Calculated properties

An O atom (bonded to 2 Ga and 1 Zn; 3.65 Å from the defect) at an O vacancy (charge 0; the missing O was bonded to 3 Ga; nearest metals Ga at 1.2 Å, Ga at 1.7 Å, Ga at 2.6 Å, Ga at 3.1 Å and Ga at 3.1 Å) in amorphous Ga-Zn-O with Ga:Zn = 5:1 was studied in LAK on r²SCAN geometries (remark: such values missed their lab check; a learned potential made the glass; includes a lasting rearrangement of the glass), where its C_Q (e²qQ/h) of ¹⁷O equals 4.93 MHz.

An O atom (bonded to 4 In; 3.00 Å from the defect) at an O vacancy holding two H (charge +2; as one H on metal and a hydroxyl; the missing O was bonded to 4 In; nearest metals In at 2.1 Å, In at 2.1 Å, In at 2.4 Å, In at 2.6 Å and In at 3.5 Å) in amorphous In2O3 was studied in DFT-r2SCAN (remark: such values missed their lab check; a learned potential made the glass), where its C_Q (e²qQ/h) of ¹⁷O equals 1.15 MHz and its asymmetry ηQ of the quadrupole coupling tensor equals 0.72.

Within DFT-r2SCAN, an O atom (bonded to 3 In; 2.22 Å from the defect) at interstitial H (charge +1; as a hydroxyl; nearest metals In at 2.5 Å, In at 2.6 Å, In at 2.8 Å, Ga at 2.9 Å and In at 3.0 Å) in amorphous In-Ga oxide (In:Ga = 2:1) (remark: such values missed their lab check; a learned potential made the glass; includes a lasting rearrangement of the glass) is found to have a C_Q (e²qQ/h) of ¹⁷O of 4.43 MHz and an asymmetry ηQ of the quadrupole coupling tensor of 0.50.

Within DFT-r2SCAN, an O atom (bonded to 2 In and 2 Zn; 3.03 Å from the defect) at an O vacancy (charge 0; the missing O was bonded to 4 Zn; nearest metals Zn at 1.5 Å, Zn at 1.6 Å, Zn at 1.7 Å, Zn at 2.9 Å and Zn at 3.2 Å) in amorphous In-Ga-Zn oxide (In:Ga:Zn = 5:1:6) (remark: such values missed their lab check; a learned potential made the glass) is found to have a C_Q (e²qQ/h) of ¹⁷O of 3.84 MHz and an asymmetry ηQ of the quadrupole coupling tensor of 0.69.

An O atom (bonded to 1 Ga and 2 Zn; 3.74 Å from the defect) at an O vacancy (charge +2; the missing O was bonded to 1 Ga and 3 Zn; nearest metals Zn at 2.3 Å, Zn at 2.4 Å, Zn at 2.7 Å, Ga at 3.0 Å and Ga at 3.5 Å) in amorphous Ga-Zn oxide (Ga:Zn = 1:2) was studied in LAK on r²SCAN geometries (remark: such values missed their lab check; a learned potential made the glass), where its C_Q (e²qQ/h) of ¹⁷O equals -5.08 MHz.

Within HSE06 on r²SCAN geometries, an O atom (bonded to 4 Zn; 2.95 Å from the defect) at an O vacancy holding two H (charge +2; as one H on metal and a hydroxyl; the missing O was bonded to 4 Zn; nearest metals Zn at 1.9 Å, Zn at 2.0 Å, Zn at 2.4 Å, Zn at 2.7 Å and Zn at 3.5 Å) in amorphous Ga-Zn-O with Ga:Zn = 1:5 (remark: such values missed their lab check; a learned potential made the glass; the sign means little, as η is near 1) is found to have a C_Q (e²qQ/h) of ¹⁷O of -1.73 MHz.

Within DFT-r2SCAN, an O atom (bonded to 2 In, 1 Ga and 1 Zn; to 2 In and 1 Ga without the defect; 3.28 Å from the defect) at an O vacancy (charge 0; the missing O was bonded to 2 In, 1 Ga and 1 Zn; nearest metals Zn at 1.5 Å, Ga at 1.7 Å, In at 2.2 Å, In at 2.7 Å and In at 3.2 Å) in non-crystalline In–Ga–Zn oxide with [In]:[Ga]:[Zn] = 3:2:1 (remark: such values missed their lab check; a learned potential made the glass) is found to have a C_Q (e²qQ/h) of ¹⁷O of 3.61 MHz and an asymmetry ηQ of the quadrupole coupling tensor of 0.85.

Within r²SCAN with semicore states, an O atom (bonded to 2 Ga and 1 Zn at 1.81 to 1.97 Å) in amorphous Ga-Zn-O with Ga:Zn = 1:1 (defect-free, quenched sample 3) (remark: such values missed their lab check; a learned potential made the glass) is found to have a C_Q (e²qQ/h) of ¹⁷O of 5.44 MHz.

Within r²SCAN with semicore states, an O atom (bonded to 3 In and 1 Ga at 1.91 to 2.38 Å) in non-crystalline In–Ga–Zn oxide with [In]:[Ga]:[Zn] = 3:1:1 (defect-free, quenched sample 8) (remark: such values missed their lab check; a learned potential made the glass) is found to have a C_Q (e²qQ/h) of ¹⁷O of 2.91 MHz.

Within r²SCAN with semicore states, an O atom (bonded to 2 Ga at 1.81 to 1.82 Å) in amorphous In-Ga-O with In:Ga = 1:5 (defect-free, quenched sample 8) (remark: such values missed their lab check; a learned potential made the glass; the sign means little, as η is near 1) is found to have a C_Q (e²qQ/h) of ¹⁷O of -5.03 MHz.

An O atom (bonded to 2 In and 2 Zn; 3.22 Å from the defect) at an O vacancy with one H 3.4 Å away (charge -1; as H on metal; the missing O was bonded to 1 Ga and 2 Zn; the metals nearest to the vacant site are Zn at 1.6 Å, Zn at 1.7 Å, Zn at 2.1 Å, Zn at 2.2 Å and Zn at 3.3 Å) in non-crystalline In–Ga–Zn oxide with [In]:[Ga]:[Zn] = 1:1:4 was studied in HSE06 on r²SCAN geometries (remark: such values missed their lab check; a learned potential made the glass; it may ionize in a larger cell; metals trap two of the electrons, and in HSE06 such forms are almost never as stable as charge +1; includes a lasting rearrangement of the glass), where its C_Q (e²qQ/h) of ¹⁷O equals -3.34 MHz.

An O atom (bonded to 3 In and 1 Zn at 2.03 to 2.28 Å) in non-crystalline In–Ga–Zn oxide with [In]:[Ga]:[Zn] = 10:1:1 (defect-free, quenched sample 5) was studied in r²SCAN with semicore states (remark: such values missed their lab check; a learned potential made the glass), where its C_Q (e²qQ/h) of ¹⁷O equals -3.06 MHz.

An O atom (bonded to 1 In and 2 Ga; 2.89 Å from the defect) at an O vacancy holding one H (charge -1; as H on metal; the missing O was bonded to 1 In, 2 Ga and 1 Zn; nearest metals Zn at 1.9 Å, Ga at 1.9 Å, In at 2.5 Å, Ga at 2.9 Å and Ga at 3.1 Å) in amorphous InGaZnO4 was studied in LAK on r²SCAN geometries (remark: such values missed their lab check; a learned potential made the glass; it may ionize in a larger cell; metals trap two of the electrons, and in HSE06 such forms are almost never as stable as charge +1; includes a lasting rearrangement of the glass), where its C_Q (e²qQ/h) of ¹⁷O equals 4.62 MHz.

Within DFT-r2SCAN, an O atom (bonded to 1 In and 2 Ga; 3.09 Å from the defect) at an O vacancy (charge +2; the missing O was bonded to 1 In and 2 Ga; nearest metals Ga at 2.1 Å, In at 2.1 Å, Ga at 2.2 Å, Ga at 2.6 Å and Ga at 3.4 Å) in amorphous In-Ga-O with In:Ga = 1:2 (remark: such values missed their lab check; a learned potential made the glass) is found to have a C_Q (e²qQ/h) of ¹⁷O of 4.92 MHz and an asymmetry ηQ of the quadrupole coupling tensor of 0.59.

Within DFT-r2SCAN, an O atom (neighbours In at 2.11 Å (which has 5 O), In at 2.12 Å (6 O), In at 2.15 Å (4 O); 2.46 Å from the defect) at interstitial H (charge -1; as H on metal; nearest metals In at 1.9 Å, In at 2.0 Å, In at 2.6 Å, In at 3.2 Å and In at 3.5 Å) in amorphous In-Zn-O with In:Zn = 1:1 (remark: such values missed their lab check; a learned potential made the glass; usually not the lowest form at this charge) is found to have a C_Q (e²qQ/h) of ¹⁷O of 3.68 MHz and an asymmetry ηQ of the quadrupole coupling tensor of 0.39.

An O atom (bonded to 3 In; 3.51 Å from the defect) at an O vacancy holding one H (charge -1; as H on metal; the missing O was bonded to 3 In; nearest metals In at 1.9 Å, In at 2.0 Å, In at 3.4 Å, In at 3.5 Å and Zn at 3.5 Å) in amorphous In-Zn-O with In:Zn = 5:1 was studied in DFT-r2SCAN (remark: such values missed their lab check; a learned potential made the glass; it may ionize in a larger cell; metals trap two of the electrons, and in HSE06 such forms are almost never as stable as charge +1), where its C_Q (e²qQ/h) of ¹⁷O equals 2.96 MHz and its asymmetry ηQ of the quadrupole coupling tensor equals 0.35.